Computed values

Hf(HCl)(NH2)Cp2Cl adsorbed on Hf/N-terminated HfN(100); RPBE//rev-vdW-DF2 (remark: the same calculation in rev-vdW-DF2 missed its lab check; an adsorbate's ring lies on the surface, and has nearly left its metal; some starts fell apart, so it may be short-lived); formation energy E<sub>f</sub> with respect to solid hafnium and gaseous CH<sub>4</sub>, HCl, NH<sub>3</sub> and H<sub>2</sub>: 9.50 eV
zinc-blende gallium antimonide, Ga-site Be complexed with a Ga-on-Sb antisite, charge -1, C3v symmetry, local vibrational mode: the highest of 2 found about its light atoms, 2-fold degenerate; PBEsol at r2SCAN's lattice; vibrational wavenumber in the harmonic approximation using a cell with 64 sites and a single k point: 483 cm⁻¹
the aqueous cleavage of the Ga-O bond of Ga(OH)F(H2O)-OGa(OH)2(H2O) (a cluster model of Ga2O3) by acid hydrolysis with H3O⁺, 3 further explicit waters, etchant at 1 mol/L, hydrolysis; ωB97M-V/C-PCM//B3LYP-D4 (remark: this method missed its lab check; the change with temperature is unreliable; the metal has fewer neighbors than in many solids, so may react far more easily than its film; the metal may hold too few waters; ωB97M-V's barriers on metals are below measured ones; forms with a further bridge, which can be much lower, were left out); base-10 logarithm of the per-bond Eyring rate in s⁻¹ at 80 °C and an etchant concentration of 1 mol L⁻¹: 2.8; base-10 logarithm of the per-bond Eyring rate in s⁻¹ at 160 °C and an etchant concentration of 1 mol L⁻¹: 4.5
Zr–N bond cleavage in ZrF<sub>3</sub>-NH<sub>2</sub> (a cluster model of the oxidized zirconium nitride surface) by F⁻ in aqueous solution, with 3 extra explicit water molecules and 1 M etchant, route where the new group first attaches to the metal; r2SCAN-D4/SMD//B3LYP-D4 (remark: this method missed its lab check; includes the metal's uptake of water; the metal may hold too few waters); Gibbs free energy of association of the separated reactants into the reactant complex at 25 °C: -132.5 kJ/mol; ΔG‡(TS1) vs. separated reactants (Zr–F formation, 25 °C): -108.7 kJ/mol; Gibbs free energy of the intermediate (bond intact, new non-water ligand on the metal) relative to the separated reactants at 25 °C: -170.3 kJ/mol; free energy of the second transition state (Zr–N bond breaking) relative to the isolated reactants at 25 °C: -126.0 kJ/mol; product-complex free energy at 25 °C, referenced to the free reactants: -166.6 kJ/mol
a free-standing (100) film of 6 cation layers cut from non-polar orthorhombic (Pbcn) ZrO2, indexed on a 5.0 × 5.6 × 5.2 Å cell, with 1 × (O replaced by 2 F) on each face per 29 Å² cell; r2SCAN+rVV10 (remark: not checked against measurements; the Pbcn crystal isn't quite a minimum; the bare film is only metastable); reaction energy relative to the bare film per O replaced by 2 F, consuming HF and releasing H<sub>2</sub>O (negative if favorable): -3.170 eV; Δ(E<sub>vac</sub> − E<sub>VBM</sub>) relative to the bare film (bulk VBM, mean of the two faces): 1.14 eV
silicon carbodiimide nitride (space group No. 41), interstitial Mn atom; HSE06 (remark: a lower state may be missing; less sure for a partly filled d or f shell; the host's gap may be too narrow; this method missed its lab check); ε(2+/+) − E<sub>v</sub>: 2.64 eV; E<sub>c</sub> − ε(2+/+): 3.14 eV; ε(+/0) − E<sub>v</sub>: 3.44 eV; E<sub>c</sub> − ε(+/0): 2.34 eV; ε(0/-) − E<sub>v</sub>: 3.75 eV; E<sub>c</sub> − ε(0/-): 2.03 eV
wurtzite GaN (space group P63mc), As on N's site next to Mn on Ga's site, charge +1, spin 3/2, about Cs symmetry, nucleus: Ga with 4 N at 1.94 to 1.98 Å, 3.29 Å from the atom with the most spin, mean of 2 alike; r2SCAN on HSE06 geometries (remark: the isotropic part lacks core polarization; in a test radical the isotropic part was over 25% off the all-electron value); Fermi contact term for ⁶⁹Ga: 33.9 MHz; ⁶⁹Ga anisotropic hyperfine parameter b (A∥ = a + 2b): 1.83 MHz
rutile tin dioxide, O-site N, charge -1, C2v symmetry, atom: the defect's N, with 3 Sn as neighbours; r²SCAN; on-site IFC along the stiffest principal axis (rest of the lattice fixed): 36.6 eV/Å²; on-site force constant along the intermediate principal axis (all other atoms fixed): 24.5 eV/Å²; self-force constant along the softest principal axis with the rest of the lattice frozen: 3.57 eV/Å²
(101) surface of α-cristobalite SiO<sub>2</sub> with 4.9 Q³ silanols/nm², band of the bend of OH bonded to Si (mixed with the Si-O stretch of OH bonded to Si; motion of the slab's own bonds; the 2nd highest in wavenumber of 3 such; one mode per cell) at the reacting site after the step Ge-O-H* + HfCl4 → Ge-O-HfCl3* + HCl (earlier: GeCl4 binds at O-H and loses Cl as HCl, then H2O replaces the grafted group's Cl with OH, releasing HCl (three times)), slab model with a cell area of 1.6 nm²; rev-vdW-DF2 (remark: not checked against measurements; the product may have lower forms); IR intensity per cell with the field normal to the surface: 5.6 km/mol
the reaction RuCp2* → Ru(cyclo[CCHCHCHCH])(Cp)* + H* on Ru(10-15) precovered with 1.8 (Cp) per nm², 1.69 nm² cell; harmonic transition-state theory on rev-vdW-DF2 (remark: this method missed its lab check on clean surfaces' barriers; an adsorbate's ring lies on the surface, and has nearly left its metal; may be too fast, as any rise to the separated fragments isn't counted); log10(k<sub>1</sub>/s⁻¹), forward step, T = 200 °C: 10.4; log10(k<sub>1</sub>/s⁻¹), forward step, T = 300 °C: 10.9; log10(k<sub>1</sub>/s⁻¹), forward step, T = 400 °C: 11.3
amorphous InZnO_x (In/Zn = 5/1), O atom (bonded to 4 In at 2.17 to 2.22 Å), pristine, quenched model 6; HSE06 on r2SCAN geometries (remark: such values missed their lab check; a learned potential made the glass); electric quadrupole coupling constant C_Q of the O-17 nucleus: -1.62 MHz
amorphous In-Ga-Zn oxide (In:Ga:Zn = 10:1:1), In atom (bonded to 5 O; 3.43 Å from the defect) at an O vacancy (charge +2; the missing O was bonded to 2 In and 1 Zn; nearest metals Zn at 1.7 Å, In at 2.5 Å, In at 2.6 Å, In at 3.4 Å and In at 3.5 Å); r²SCAN (remark: such values missed their lab check, which had only other elements; a learned potential made the glass); ¹¹⁵In C_Q: 208 MHz; asymmetry parameter η of the electric field gradient tensor: 0.20
niobium nitride (space group No. 187), Au diffusion by exchange with a vacancy, on the Nb sublattice, in a pair with one Nb vacancy; RPBE on r2SCAN geometries (remark: not checked against measurements); E<sub>b</sub>(solute–vacancy), with E<sub>b</sub> > 0 for attraction: 0.36 eV
aqueous-phase scission of the tantalum–oxygen bond in TaO(OH)<sub>2</sub>-OTaO(OH)<sub>2</sub> (a molecular model for Ta<sub>2</sub>O<sub>5</sub>) by the OH⁻ ion, 1 M etchant, +2 explicit H2O, hydrolytic cleavage; LC-ωPBE-D3(BJ)/SMD//B3LYP-D4 (remark: this method missed its lab check; the change with temperature is unreliable; rough, as its top isn't a saddle; the metal has fewer neighbors than in many solids, so may react far more easily than its film; the metal may hold too few waters; ωB97M-V's barriers on metals are below measured ones; forms with a further bridge, which can be much lower, were left out); base-10 logarithm of the per-bond Eyring rate in s⁻¹ at 80 °C and an etchant concentration of 1 mol L⁻¹: 5.7
amorphous In-Zn oxide (In:Zn = 2:1), In atom (with a share of the trapped electrons; neighbours O at 2.14, 2.16, 2.21 and 2.26 Å; nearest metal In at 3.22 Å; 2.03 Å from the defect) at an O vacancy with one H 4.4 Å away (charge -1; as H on metal; the missing O was bonded to 2 In and 2 Zn; the metals nearest to the vacant site are In at 1.8 Å, In at 2.0 Å, Zn at 2.2 Å, Zn at 3.2 Å and In at 3.5 Å); r2SCAN ΔSCF (remark: not checked against measurements; a learned potential made the glass; the structure isn't a minimum in HSE06; it may ionize in a larger cell; metals trap two of the electrons, and in HSE06 such forms are almost never as stable as charge +1; without the cell's charged background, about 0.2 eV higher per unit of positive charge); E<sub>B</sub>(In 3d) − ⟨E<sub>B</sub>(In 3d, defect-free film)⟩: -0.40 eV
diamond-cubic Ge (space group Fd-3m), In on Ge's site next to N on Ge's site, at the measured lattice, charge -1, spin 1/2, about C3v symmetry, nucleus: Ge with 4 Ge at 2.45 to 2.46 Å, 9.72 Å from the atom with the most spin, mean of 3 alike; r2SCAN on HSE06 geometries (remark: the cell is far too small for this state; sensitive to the k-mesh; rough, as it's sensitive to the k-mesh; the isotropic part lacks core polarization); ⁷³Ge isotropic HF parameter a: -7.38 MHz; anisotropic ⁷³Ge hyperfine coupling constant b (A∥ = a + 2b): -0.16 MHz